Simulation summary

Formula & Symmetry & Theory & Result \\
\hline
K$_{3}$La$_{2}$PuS$_{6}$ & No. 12 & r2SCAN+rVV10 & effective mass of electrons normal to the (100) plane 17 m₀; electron effective mass m$_{e}$* along the b direction 38 m₀ \\
CuZnO(AsO$_{4}$) & No. 58 & r2SCAN meta-GGA & band gap pressure coefficient -30.3 meV/GPa; computed slope of E$_{g}$ versus the natural logarithm of volume 2.24 eV; computed direct-gap volume deformation potential a$_{V}$ 2.24 eV; modulus of hydrostatic compression 74.2 GPa \\
La$_{6}$NiOs$_{2}$Br$_{3}$ & No. 12 & r2SCAN+rVV10 & volume per atom 28.9 Å³/atom \\
Co3RhAs4 & Pm & r2SCAN meta-GGA & maximum ρλ over the transport axes 38.4 ×10⁻¹⁶ Ω m²; spin polarization of the current 22 % \\
Ag2Ta4O11 & R-3c & r2SCAN meta-GGA & mean atoms-in-molecules (AIM) basin volume for Ag 18.9 Å^3; mean atoms-in-molecules (AIM) basin volume for Ta 8.8 Å^3; mean atoms-in-molecules (AIM) basin volume for O 12.1 Å^3 \\
BaCa$_{2}$Au$_{4}$ & No. 71 & r2SCAN meta-GGA & N(E$_{F}$) 0.38 per eV per atom \\
Ta$_{3}$Co$_{3}$C & No. 227 & r2SCAN meta-GGA & nearest-neighbour Ta–C distance 2.14 Å; shortest Co–Co bond length 2.41 Å \\
NaBi₂US₆ & R3, rhombohedral & r2SCAN+rVV10 & depth of the opposite-spin VBM below the overall VBM 0.10 eV; energy of the other spin channel's band edge above the conduction band minimum 0.36 eV \\
CsNaB$_{2}$Br$_{8}$ & No. 147 & HSE06 hybrid DFT & computed smallest direct gap 5.96 eV; computed E$_{g}$ (with SOC) 5.82 eV; computed minimum vertical band gap in the presence of SOC 5.82 eV \\
Na$_{3}$AlV$_{2}$O$_{8}$ & No. 164 & r2SCAN meta-GGA & formation energy -2.59 eV/atom \\
Ba$_{3}$Ga$_{3}$As$_{5}$ & No. 167 & r2SCAN+rVV10 & computed VBM–CBM gap 1.22 eV \\
LaZn$_{6}$Ga$_{2}$ & No. 123 & r2SCAN meta-GGA & mean Bader charge on lanthanum atoms 1.42 e; mean Bader charge on zinc atoms -0.06 e; mean Bader charge on gallium atoms -0.52 e \\
P$_{4}$O$_{9}$ & No. 167 & r2SCAN+rVV10 & energy above the convex hull 48 meV atom⁻¹; atomisation energy per atom 5.11 eV/atom; mass density 2.79 g/cc \\
CaRu$_{2}$Sn$_{2}$B & No. 123 & r2SCAN meta-GGA & optical absorption per unit volume of a small spherical particle in water between 400 and 700 nm 13 μm²/μm³; optical absorption per unit volume of a small spherical particle in water between 700 and 1350 nm 6.0 μm²/μm³ \\
LaCoPN & No. 129 & r2SCAN meta-GGA & plasma frequency 3.55 eV; rms electron group velocity at E$_{F}$ 4.32 ×10⁵ m/s; product of resistivity and mean free path 17.3 ×10⁻¹⁶ Ω m²; smallest intraband plasma frequency 2.94 eV; maximum Drude plasma frequency 3.82 eV; electrical resistivity times electron mean free path (ρ·λ) for transport along the best axis 14.9 ×10⁻¹⁶ Ω m² \\
Cu2PtF6 & C2/c & r2SCAN+U+rVV10 & computed E$_{g}$ (with SOC) 0.00 eV \\